CaPtH4 (Immm), (001) facet, slab thickness = 10.2 Å by LDA (remark: doubtful: it includes the strain energy of another functional's geometry) → surface energy 0.3 J/m²
Sc5Ag4Al (P4/mmm), (110) facet, slab thickness = 9.6 Å by GGA-PBEsol → surface energy 1.3 J/m²
CeCu2Si2 (I4/mmm), (100) facet, slab thickness = 8.1 Å by MACE-MPA-0 (machine-learned potential) → surface energy 1.4 J/m²
ZrNi2Si (P63/mmc), (10-10) facet, slab thickness = 10.2 Å by r²SCAN → surface energy 2.7 J/m²
Ru6Pt (C2/m), (100) facet, slab thickness = 4.4 Å by r²SCAN (remark: doubtful: it includes the strain energy of another functional's geometry) → surface energy 2.7 J/m²
VPd11 (Cmmm), (010) facet, slab thickness = 17.4 Å by GGA-PBEsol → surface energy 1.9 J/m²
KAu3Sn3 (Pmmn), (100) facet, slab thickness = 9.3 Å by PET-OMAD-S (machine-learned potential) → surface energy 0.5 J/m²
CaBi2O4 (C2/m), (001) facet, slab thickness = 18.3 Å by HSE03 (remark: doubtful: it includes the strain energy of another functional's geometry) → surface energy 0.2 J/m²
TiTaAl (P63/mmc), (10-10) facet, slab thickness = 11.8 Å by HSE12 (remark: doubtful: it includes the strain energy of another functional's geometry) → surface energy 2.7 J/m²
Nb5Ga3 (I4/mcm), (101) facet, slab thickness = 6.8 Å by BEEF-vdW (remark: doubtful: it includes the strain energy of another functional's geometry) → surface energy 2.2 J/m²
VW (P4/nmm), (110) facet, slab thickness = 8.7 Å by r²SCAN+SOC (remark: doubtful: it includes the strain energy of another functional's geometry) → surface energy 3.1 J/m²
ZrAuIn (P63/mmc), (11-20) surface, 4.8 Å film by BLYP (remark: doubtful: it includes the strain energy of another functional's geometry) → surface energy 0.8 J/m²
RhCo2Pt (I-4m2), (100) facet, slab thickness = 7.4 Å by GGA-PBEsol → surface energy 2.6 J/m²
Mg3WRh4 (I4/mmm), (100) facet, slab thickness = 8.7 Å by r²SCAN+D3(BJ)-ATM (remark: doubtful: it includes the strain energy of another functional's geometry) → surface energy 2.1 J/m²
Ni6Ge2Si (P-62m), (10-10) facet, slab thickness = 11.1 Å by GGA-PBEsol → surface energy 2.0 J/m²
TaRhCuGa (F-43m), (110) facet, slab thickness = 10.8 Å by GGA-PBEsol → surface energy 2.1 J/m²